SnCdAg2S4 [Ama2], on the lattice of Ag2ZnSnS4 | PBE0 | computed smallest direct gap 1.874 eV
C18H16N2O4 [P-1], -1% biaxial strain in the (100) plane | PBEsol0 | computed smallest direct gap 4.318 eV
C6H4F4Br2P2 [P-1] | PBEsol+D3(BJ) | computed smallest direct gap 3.115 eV
SeS (selenium monosulfide) [C2] | HSE06+D3(BJ) | computed smallest direct gap 2.514 eV
IrCoV2Si2 [P-4m2] | LAK | computed smallest direct gap 0.832 eV
orthorhombic silicon(IV) sulfide, +1% uniaxial strain along [001] | HSE06+D3 | computed smallest direct gap 4.507 eV | E_strain 1.031 meV per atom | axial stress under uniaxial loading (tensile positive) 1.308 GPa
C3H6MoN2O6 [P21/m] | DD-RSH-CAM | computed smallest direct gap 6.000 eV
Zn3Hg3CdTe7 [R3m] | HSE06 | computed smallest direct gap 0.758 eV | 50th-percentile optical transition energy 4.388 eV
Mg4HgSSe4 [R3m] | HSE06 | computed smallest direct gap 1.751 eV
RbKPb2As2 [P3m1] | MGGAC | computed smallest direct gap 0.921 eV
ordered Mg0.5Cd0.5Se [P-4m2] | DD-RSH-CAM | computed smallest direct gap 3.050 eV
TiAg3F7 [R3m] | r2SCANh | computed smallest direct gap 2.955 eV | 50th-percentile optical transition energy 9.110 eV
C4H5IN2O [P-1], -1.5% biaxial strain in the (010) plane | HISS+SOC | computed smallest direct gap 5.434 eV
ordered Cd0.5Mg0.5O [I-42d] | LDA+U | computed smallest direct gap 1.141 eV
SrS3 (strontium trisulfide) [Aea2], +2.4% biaxial strain in the (001) plane, other dimensions held | B3LYP | computed smallest direct gap 2.627 eV
C7H9NO2S [P1], -0.75% biaxial strain in the (100) plane | HSE06+D3(BJ) | computed smallest direct gap 5.132 eV